DFT results

* largely disordered Ba3Ru/a-ZrO2 interface, with 7 O/nm² at the interface: r2SCAN with HSE06 band edges (remark: a learned potential made the glass; doubtful) hole barrier 4.265 eV
* tetragonal MoSi2(001)/tetragonal Ba3SiO5(001) junction: r2SCAN+rVV10 shortest distance across 1.63 Å, interface dipole 3.87 eV
* WSi2/Si(100), with Ga segregation: r2SCAN with HSE06 band edges (remark: this method failed its lab check) electron barrier 0.63 eV, hole barrier 0.49 eV
* Os/AlP(110): r2SCAN with HSE06 band edges (remark: this method failed a lab check: a barrier's change between two contacts on one III–V crystal; this method failed a lab check: a barrier's change between two nitrides or other such compounds on Si or Ge) electron barrier 0.43 eV, hole barrier 1.83 eV
* t-ZrO2(001)/ferroelectric orthorhombic HfO2(100): r2SCAN+rVV10 with HSE06 band edges valence offset (film less substrate) -0.22 eV, conduction offset (film less substrate) -0.57 eV
* Mo3Si/CdTe(001): r2SCAN interface energy 1.36 J/m²
* Pt(111)/rutile-type GeO2(101): r2SCAN+rVV10 spacing 1.88 Å
* orthorhombic LaScO3(001) contacted by TaN(10-10) (P-62m): r2SCAN+rVV10 with HSE06 band edges (remark: this method failed a lab check: a barrier's change between two metals on one substrate) electron barrier 1.96 eV, hole barrier 3.88 eV